Computed values

LAK on r2SCAN geometries predicts that an O atom (bonded to 2 In and 1 Ga; 2.75 Å from the defect) at interstitial H (charge +1; as a hydroxyl; nearest metals Ga at 2.4 Å, In at 2.6 Å, In at 2.7 Å, Zn at 2.8 Å and In at 3.0 Å) in amorphous indium gallium zinc oxide with an atomic ratio of In:Ga:Zn = 3:1:1 (remark: such values missed their lab check; a learned potential made the glass) has a quadrupole coupling C_Q of ¹⁷O of 5.34 MHz.
LAK on r2SCAN geometries predicts that an O atom (bonded to 1 In and 2 Ga; 2.73 Å from the defect) at interstitial H (charge -1; as H on metal; nearest metals Ga at 1.6 Å, In at 2.0 Å, In at 3.3 Å, Ga at 3.4 Å and Ga at 3.5 Å) in amorphous oxide of In and Ga in the atomic ratio 1:5 (remark: such values missed their lab check; a learned potential made the glass; usually not the lowest form at this charge; the sign means little, as η is near 1) has a quadrupole coupling C_Q of ¹⁷O of 4.33 MHz.
LAK on r2SCAN geometries predicts that an O atom (bonded to 2 In and 1 Ga; to 1 In and 2 Ga without the defect; 2.35 Å from the defect) at an O vacancy (charge +2; the missing O was bonded to 3 In and 1 Ga; nearest metals Ga at 1.8 Å, In at 2.1 Å, In at 2.1 Å, In at 2.6 Å and Ga at 3.8 Å) in amorphous oxide of In and Ga in the atomic ratio 2:1 (remark: such values missed their lab check; a learned potential made the glass; includes a lasting rearrangement of the glass) has a quadrupole coupling C_Q of ¹⁷O of 3.34 MHz.
HSE06 on r2SCAN geometries predicts that an O atom (bonded to 3 Ga; 2.72 Å from the defect) at interstitial H (charge +1; as a hydroxyl; nearest metals Ga at 2.4 Å, Ga at 2.5 Å, Ga at 2.9 Å, Ga at 3.1 Å and Zn at 3.3 Å) in amorphous Ga-Zn oxide (Ga:Zn = 5:1) (remark: such values missed their lab check; a learned potential made the glass) has a quadrupole coupling C_Q of ¹⁷O of 5.96 MHz.
LAK on r2SCAN geometries gives an O atom (bonded to 2 Ga and 2 Zn; 3.05 Å from the defect) at an O vacancy (charge +2; the missing O was bonded to 1 Ga and 3 Zn; nearest metals Zn at 1.7 Å, Ga at 2.3 Å, Ga at 2.6 Å, Zn at 2.8 Å and Zn at 2.8 Å) in amorphous In-Ga-Zn oxide (In:Ga:Zn = 1:3:6) (remark: such values missed their lab check; a learned potential made the glass; includes a lasting rearrangement of the glass; the sign means little, as η is near 1) a quadrupole coupling C_Q of ¹⁷O of -1.68 MHz.
LAK on r2SCAN geometries gives an O atom (bonded to 1 In and 3 Zn; 2.49 Å from the defect) at interstitial H (charge +1; as a hydroxyl; nearest metals Zn at 2.4 Å, In at 2.5 Å, Zn at 2.5 Å, Ga at 2.6 Å and Zn at 2.7 Å) in amorphous indium gallium zinc oxide with an atomic ratio of In:Ga:Zn = 3:2:1 (remark: such values missed their lab check; a learned potential made the glass; the sign means little, as η is near 1) a quadrupole coupling C_Q of ¹⁷O of -2.21 MHz.
LAK on r2SCAN geometries gives an O atom (bonded to 1 In and 2 Ga; 2.75 Å from the defect) at an O vacancy holding one H (charge -1; as H on metal; the missing O was bonded to 1 In, 1 Ga and 1 Zn; nearest metals Ga at 1.7 Å, In at 2.0 Å, Zn at 2.2 Å, Ga at 3.2 Å and Ga at 3.7 Å) in amorphous In-Ga-Zn oxide (In:Ga:Zn = 1:4:1) (remark: such values missed their lab check; a learned potential made the glass; metals trap two of the electrons, and in HSE06 such forms are almost never as stable as charge +1) a quadrupole coupling C_Q of ¹⁷O of 5.54 MHz.
r2SCAN with semicore states predicts that an O atom (bonded to 1 Ga and 3 Zn at 1.89 to 2.09 Å) (the 2nd highest in coupling of 3 such) in amorphous Ga-Zn oxide (Ga:Zn = 1:2) (defect-free, quenched sample 5) (remark: such values missed their lab check; a learned potential made the glass) has a quadrupole coupling C_Q of ¹⁷O of 2.32 MHz.